DFT results

Within PET-OMat-S (machine-learned potential), Co2Ni4CuPt3 (space group C2) is found to have a bulk modulus B of 191 GPa.

Within GGA-PBEsol, CdZn2HgSe4 (space group I-4) is found to have an effective mass of electrons of 0.04 m0.

P2TiW(11-20) surface (space group P-3m1) (11.2 Å slab) was studied in TM (remark: doubtful: it includes the strain energy of another functional's geometry), where its surface energy γ equals 2.22 J/m².

Within HISS, Mg2NiSi(11-20) surface (space group P63/mmc) (8.2 Å slab) is found to have a theoretical E_gap of 0.00 eV.

Within r²SCAN, a neutral Pd vacancy (site 2 of 3) in Pd5CuSn2 (space group Pbam) (32-atom cell) is found to have an average outward movement of the atoms coordinating the defect site of -0.041 Å and a maximum host-atom displacement of 0.111 Å.

Within N12, CCuNb2(11-20) surface (space group P63/mmc) (6.2 Å slab) (remark: doubtful: it includes the strain energy of another functional's geometry) is found to have a surface energy γ of 2.47 J/m².

Within r2SCAN+D3(BJ)-ATM, CuMgP(11-20) surface (space group P63mc) (11.8 Å slab) is found to have an IP of 3.79 eV.

When Cr (phase not stated) is measured, the band gap is 0 eV (metallic, no gap). Within HSE, Cr (space group Pm-3n) is found to have a theoretical E_gap of 0.00 eV.

A neutral Cu interstitial in CrF5 (space group C2/c) (36-atom cell) was studied in HSE03 (remark: doubtful), where its theoretical maximum bandgap in the neighbourhood of the Fermi energy equals 0.319 eV.

Within r2SCAN+SOC, neutral Au on the In site (AuIn) (site 2 of 2) in AgAu12In3 (space group Amm2) (32-site supercell) is found to have an electronic DOS in a window of about ±0.4 eV centered on the Fermi energy of 0.299 states/eV per atom.

A Be-for-Pt substitution (BePt) in orthorhombic PtSi (substituted fraction x = 1/16) was studied in rMS-RPBEl (remark: doubtful), where its energy of substitution equals 2.07 eV.

Hf5AlSn2 (space group C2/c) was studied in GGA-PBEsol, where its electronic DOS in a window of about ±0.4 eV centered on the Fermi energy equals 0.836 states/eV per atom.